Formula	System	Theory	Remark	Result
Si–Si bond cleavage by aqueous HF2⁻ at the (111)-like Si(OH)-Si corner site of the H-terminated Si10 cage cluster	associative attack at 1 molar etchant, with 3 more water molecules included explicitly	ωB97M-V/SMD//B3LYP-D4	this method missed its lab check; no saddle was found, so a constrained structure stands in for it	TS2 free energy referenced to the infinitely separated reactants (Si–Si bond rupture and H transfer, 25 °C) 62.7 kJ/mol
aqueous reaction of water with the GaP model cluster Ga(OH)2(H2O)-PH2 that breaks the Ga–P bond	extra explicit H2O: 4, medium: pure water, reaction: hydrolysis	LC-ωPBE-D3(BJ)/SMD//B3LYP-D4	this method missed its lab check; in ωB97M-V/SMD it lies below a neighboring minimum, so is no barrier from that side; includes the metal's uptake of water; the metal may hold too few waters	G_rel(TS2) at 25 °C (Ga–P bond rupture, isolated reactants = 0) 3.1 kJ/mol
Si–N bond cleavage by aqueous HF2⁻ in the silicon nitride cluster model Si(NH2)2(OH)-NHSiH3	associative attack at 1 molar etchant, with 3 more water molecules included explicitly	LC-ωPBE-D3(BJ)/SMD//B3LYP-D4	this method missed its lab check; in ωB97M-V/SMD it lies below a neighboring minimum, so is no barrier from that side	Gibbs energy ΔG of transition state 2 (transfer of hydrogen) relative to the infinitely separated reactants at 25 °C 38.2 kJ/mol; ΔG(TS3, H transfer) vs. separated reactants at 25 °C 40.7 kJ/mol; ΔG_TS4 relative to the sum of the isolated reactants (Si-N scission, T = 25 °C) 11.6 kJ/mol
Ga-As bond breaking by acid hydrolysis (H3O⁺, aqueous) in the Ga(OH)2(H2O)-AsH2 cluster model of GaAs	hydrolysis reaction, 3 additional explicit waters, etchant concentration 1 mol/L	DLPNO-CCSD(T)/CBS//B3LYP-D4 plus ωB97M-V/SMD solvation	this method missed its lab check; in ωB97M-V/SMD it lies below a neighboring minimum, so is no barrier from that side; includes the metal's uptake of water; the metal may hold too few waters	G_rel(TS2) at 25 °C (Ga–As bond rupture, isolated reactants = 0) 17.6 kJ/mol
aqueous cleavage of the Si-Si bond of SiF-Si across the dimer of a nine-atom cage cut from Si(100) and capped with H (a cluster model of silicon) by F⁻	associative attack at 1 molar etchant, with 3 more water molecules included explicitly	r2SCAN-D4/SMD//B3LYP-D4	this method missed its lab check; no saddle was found, so a constrained structure stands in for it	free energy of the second transition state (Si–Si bond breaking) with respect to the isolated reactants at 25 °C 32.7 kJ/mol; ΔG(TS3, Si–O formation) vs. separated reactants at 25 °C 32.8 kJ/mol
cleavage of the Si–Ge bond by aqueous OH⁻ in the Si(GeH3)3-GeH3 cluster model of SiGe	associative attack at 1 molar etchant, with 3 more water molecules included explicitly	LC-ωPBE-D3(BJ)/SMD//B3LYP-D4	this method missed its lab check; no saddle was found, so a constrained structure stands in for it	G_rel(TS2) at 25 °C (Si–Ge bond rupture, isolated reactants = 0) 74.1 kJ/mol
cleavage of the Si–N bond of the silicon nitride cluster model Si(NHSiH3)2F-NHSiH3 by HF in aqueous solution	associative attack at 1 molar etchant, with 3 more water molecules included explicitly	DLPNO-CCSD(T)/CBS//B3LYP-D4 plus ωB97M-V/SMD solvation	this method missed its lab check; in ωB97M-V/SMD it lies below a neighboring minimum, so is no barrier from that side	Gibbs energy ΔG of transition state 2 (transfer of hydrogen) relative to the infinitely separated reactants at 25 °C 35.6 kJ/mol
Si–N bond cleavage in Si(NH2)3-NHSi(CH3)3 (a cluster model of SiCN) by HF in aqueous solution	associative attack at 1 molar etchant, with 3 more water molecules included explicitly	LC-ωPBE-D3(BJ)/SMD//B3LYP-D4	this method missed its lab check; in ωB97M-V/SMD it lies below a neighboring minimum, so is no barrier from that side	Gibbs energy ΔG of transition state 2 (transfer of hydrogen) relative to the infinitely separated reactants at 25 °C -21.5 kJ/mol